Simulation summary

crystal	symmetry	system	method	remark	result
Si(111) covered by 1 ML H (one per top Si atom)	-	etch step (*Si)Ge(OH)3 → *Si(OH) + Ge(OH)2(g) (Ge(OH)2 leaving), periodic surface cell, 1.15 nm² in area	r2SCAN+rVV10	-	bond length of the newly formed Si–O bond in the product state 1.66 angstrom
In-Ga-Zn oxide (amorphous, 2:1:3 metal atomic ratio)	-	Zn atom (neighbours O at 1.85, 1.93 and 1.99 Å; nearest metal Zn at 2.96 Å; 1.96 Å from the defect) at an O vacancy (charge +1; the missing O was bonded to 1 Ga and 2 Zn; nearest metals Ga at 1.7 Å, Zn at 2.0 Å, Zn at 2.1 Å, Zn at 3.0 Å and Ga at 3.5 Å)	DFT-r2SCAN	a learned potential made the glass; this form is never the stable one in HSE06	atomic s spin population ρs in the PAW sphere 0.009 electrons; atomic p spin population (PAW sphere) 0.015 electrons; d contribution to the atomic spin moment inside the PAW sphere 0.008 electrons
gaseous TaH3⁺	-	doublet, cation of: tantalum trihydride	ωB97X-D3(BJ)	-	Hirshfeld atomic charge of Ta 1.14 e; Hirshfeld charge on each H atom -0.05 e; Hirshfeld ρs(Ta) 0.99; per-atom H Hirshfeld spin population 0.00
Si2 Ta1	P6₂22, no. 180	point defect Ge_Ta	DFT-r2SCAN	-	q_Bader(Ge) -0.13 e; magnetic moment on the Ge atom 0.0 μB; relaxation volume 4.8 Å3; closest Ge-Si contact 2.53 angstrom; closest Ge-Ta contact 2.91 angstrom
F-43m SiGe with [Al_Ge] = 1.5×10²¹ cm⁻³ (6.25% of Ge sites)	-	ordered alloy, neutral dopants in a periodic supercell, undoped r2SCAN lattice parameters, without SOC	TASK on r2SCAN geometries	the same calculation in HSE06 missed its lab check	optical effective mass m*_opt (undoped host, rigid bands, same hole concentration) 0.321 m_0; rigid-band unscreened plasma energy of the pristine host at equal hole density 2.51 eV
sinoite (Si₂N₂O)	-	Va_O-Hᵢ pair, charge -2, spin 1/2, about C1 symmetry, nucleus: N with 3 Si at 1.70 to 1.83 Å, 3.46 Å from the atom with the most spin	r2SCAN on HSE06 geometries	-	¹⁴N quadrupole coupling constant e²qQ/h -2.03 MHz; net spin within the atom's Voronoi cell 0.055 electrons
In-Ga-Zn oxide (amorphous, 2:2:1 metal atomic ratio)	-	O atom (bonded to 2 In and 1 Ga at 1.86 to 2.23 Å), melt-quench model no. 4, without defects	LAK on r2SCAN geometries	such values missed their lab check; a learned potential made the glass	¹⁷O quadrupolar coupling constant C_Q 5.31 MHz
zinc-blende GaAs	F-43m	interstitial Ru	G₀W₀@r2SCAN + r2SCAN relaxation energies	a lower state may be missing; spin-orbit coupling matters here, and is left out; less sure for a partly filled d or f shell; a charge may not be stable; not converged with the cell's size; not checked against measurements	(2+/1+) level relative to the valence band maximum 0.40 eV